First-principles data

[PET-OMAD-S (machine-learned potential)] Ga2AlP3 (space group Cm), +1% biaxial strain in the (010) plane: energy relative to the unstrained structure = 2.086 meV per atom, ⟨σ∥⟩ (tension positive) = 1.629 GPa
[TM] FeMnNi3 (space group Cmcm): net magnetic moment μ = 1.71 μ_B/atom
[DFT (r2SCAN)] ScMg2N (space group R-3m): shear modulus (VRH average) = 25.70 GPa, Hill Young's modulus EH = 67.88 GPa, c11 = 158.7 GPa, c12 = 46.61 GPa, c13 = 21.63 GPa, c33 = 95.63 GPa
[TASK] YGaN2 (space group C2/m), on the lattice of YInN2: computed bandgap = 1.52 eV